{"compound": "ordered Hf0.25Ti0.75Ge0.5Si1.5", "space_group": "C2", "method": "LDA", "D(E) averaged from about 0.4 eV below to about 0.4 eV above E_F [states/eV per atom]": 0.358}
{"compound": "AgScSe2", "space_group": "P-3m1", "system": "Sc-site In (In_Sc), 1/9 substitution", "method": "r2SCAN", "theoretical largest gap near E_F [eV]": 0.624, "theoretical occupied-unoccupied gap [eV]": 0.624}
{"compound": "MnMo2V6", "space_group": "C2/m", "system": "(0 0 1) face, 12.6 Å thick layer", "method": "MS1", "work function Φ [eV]": 3.5}
{"compound": "Mg2CoBr6", "space_group": "P-31m", "system": "sheet, 1 layer", "method": "HSE06", "theoretical band gap E_g [eV]": 3.9}
{"compound": "PdY5Te4", "space_group": "I4/m", "system": "(1 0 0) face, 9.5 Å thick layer", "method": "HSE06", "remark": "doubtful: it includes the strain energy of another functional's geometry", "specific surface energy [J m⁻²]": 0.8}
{"compound": "ordered ScGa0.5Al0.5O3", "space_group": "R-3", "method": "HSE06", "theoretical band gap E_g [eV]": 6.6}
{"compound": "ordered GaSe0.25S0.75", "space_group": "C2/m", "method": "r2SCAN+D3(BJ)-ATM", "electron effective mass [m0]": 0.24}
{"compound": "GaMn4Hf5", "space_group": "P4/mmm", "method": "PBEsol", "wavenumber of the lowest-lying optical phonon at the Brillouin zone centre (negative if imaginary) [1/cm]": 36.28}
{"compound": "Cd2Rb2SSe2", "space_group": "C2/m", "system": "neutral Cd vacancy (V_Cd), 28 atoms per supercell, pure elements as reference", "method": "PBEsol", "remark": "doubtful", "formation energy E_f [eV]": 3.1}
{"compound": "β-cristobalite SiO2", "space_group": "I-42d", "method": "HSE06", "theoretical band gap E_g [eV]": 7.6, "lab value": "SiO2 (amorphous, fused silica): band gap 9.0 eV (298 K)"}
{"compound": "SnZnCu2SeTe3", "space_group": "Cm", "method": "PET-OMAD-S (machine-learned potential)", "formation energy from the elements [eV atom⁻¹]": -0.2}
{"compound": "NiAs-type TiSe", "system": "Ti-site Zn (Zn_Ti), 1/18 substitution", "method": "HSE06", "ΔE_sub [eV]": 2.3}
{"compound": "HfTi3Zr4O4", "space_group": "P3m1", "method": "PBEsol+DMFT", "maximum long-time d-shell magnetic moment in the paramagnetic phase [μB]": 0.082, "max. instantaneous d moment [μB]": 1.516, "effective mass enhancement": 1.116}
{"compound": "In3Zn2Ga10P15", "space_group": "P1", "system": "close pair", "method": "PBEsol", "remark": "doubtful", "E_int of the pair (< 0 for attraction) [eV]": 0.069}
{"compound": "Al3Co", "space_group": "P4_2/mnm", "system": "(1 0 0) face, 6.2 Å thick layer", "method": "PBEsol", "D(E) averaged from about 0.2 eV below to about 0.2 eV above E_F [states/eV per atom]": 0.689}
{"compound": "Ni3Mg2As", "space_group": "R-3m", "system": "neutral Ni vacancy (V_Ni), 24 atoms per supercell, pure elements as reference", "method": "AM05", "remark": "doubtful: it includes the strain energy of another functional's geometry", "formation energy E_f [eV]": 1.3}